Calculated properties

Calculations on ordered In$_{0.125}$Ga$_{0.5}$Al$_{0.375}$Sb$_{0.75}$As$_{0.25}$ [No. 6] with GGA-PBEsol yield an E$_{mix}$ (ref. InGa$_4$Al$_3$As$_8$ and InGa$_4$Al$_3$Sb$_8$, both Pm) of 15.38 meV/atom.